Zn_Hf defect near the interface between amorphous HfO2 and the amorphous InGa3Zn2O8 beneath it, site in the amorphous HfO2 film, 5.6 Å off interface 2, CN = 7 (O)
functional: HSE06
remark: one site in one model; a metastable level; includes a wider rearrangement of the stack; not converged with the cell's size; this method missed its lab check; includes rebonding
vertical charge transition level above the VBM of amorphous InGa3Zn2O8 (charge -1 → -2): 2.75 eV
E(q = -2, geometry of q = -1) − E(q = -2, relaxed geometry): 1.62 eV
ΔQ (-1/-2): 8.0 amu^½ Å

N_O defect near the interface between amorphous Al2O3 and the amorphous InGa3Zn2O8 beneath it, site in the amorphous InGa3Zn2O8 film, 2.5 Å off interface 1, bonds to 2 gallium and 2 zinc
functional: HSE06
remark: one site in one model; a metastable level; the glass itself may hold the carrier; includes a wider rearrangement of the stack; not converged with the cell's size; an unsure charge correction; this method missed its lab check; includes rebonding
vertical charge transition level above the VBM of amorphous InGa3Zn2O8 (charge +4 → +5): 0.84 eV
E(q = +5, geometry of q = +4) − E(q = +5, relaxed geometry): 1.97 eV
ΔQ (+5/+4): 10.8 amu^½ Å